## SiI3N(C(CH3)(NCH3))(CH3) adsorbed on the nickel-terminated (100) surface of δ-phase Ni2Si (indexed with b < a < c)
rev-vdW-DF2 results
remark: a lower, chelated state may have been missed; some starts fell apart, so it may be short-lived
shortest N–Ni bond length between adsorbate and surface: 1.98 Å
shortest I–Ni bond length between adsorbate and surface: 2.52 Å
maximum C–N bond distance in the adsorbate: 1.48 Å
d_C–C of the adsorbed species: 1.50 Å
N–Si bond length in the adsorbate: 1.75 Å
maximum Si–I bond distance in the adsorbate: 2.52 Å

## amorphous-phase InGaZnO4, Zn atom (neighbours O at 1.86, 1.92 and 2.14 Å; H at 1.70 Å; nearest metal In at 2.97 Å; 1.7 Å from the defect) at an O vacancy holding one H (charge +1; as H on metal; the missing O was bonded to 1 In and 3 Zn; nearest metals Zn at 1.8 Å, Zn at 2.0 Å, In at 2.2 Å, Zn at 2.6 Å and Ga at 3.3 Å)
LAK on r²SCAN geometries results
remark: such values missed their lab check; a learned potential made the glass
C_Q(⁶⁷Zn): 28.9 MHz
η_Q: 0.34